We ran Boltzmann equation in the hybrid HSE06 on triclinic Ca2CuTeO6 (space group P-1, no. 2) (temperature: 300) (remark: without scattering by spins) and found that its average lattice thermal conductivity at 300 K from the Boltzmann transport equation (HSE06) is 3.56 W/mK, its lowest directional lattice thermal conductivity at 300 K from the Boltzmann transport equation with HSE06 is 2.33 W/mK and its max-to-min anisotropy ratio of the phonon thermal conductivity at 300 K from HSE06 BTE calculations is 1.84. We ran HSE06+D3 on CuCdAuSiTe4 (space group Pc) and found that its calculated minimum vertical gap between the valence and conduction bands is 1.16 eV, its theoretical density is 6.78 g/cm^3 and its energy relative to competing phases is 28 meV per atom. We ran r²SCAN on Fe2OsBe2Si3 (space group P4/mmm) and found that its bulk modulus K is 216 GPa. When CF4 phase II is calculated with rev-vdW-DF2, the theoretical density is 2.18 g/cm^3 and the energy relative to competing phases is -1079 meV per atom. We ran r²SCAN on hexagonal Sr2Pb (space group P-62m, no. 189) and found that its bulk modulus K is 27 GPa. When the (131) surface of FeNi3B2 (space group Fmm2) is calculated with r²SCAN, the surface energy γ is 2.31 J/m^2. We ran r2SCAN+rVV10 on trigonal YAg3Te3 (space group P-31m, no. 162) and found that its magnetic moment is 0.00 Bohr magnetons per atom. When NaBi3 (space group Cmmm) is calculated with r2SCAN+rVV10, the theoretical density is 8.44 g/cm^3, the energy relative to competing phases is 45 meV per atom, the cohesive energy is 2.33 eV per atom and the D(EF) is 0.31 per eV per atom.